Task: estimate the vdW-DF3-opt1 result for Ge1 P1 Se1 (P-1, triclinic).
Answer: cell volume per atom 22.9 Å³/atom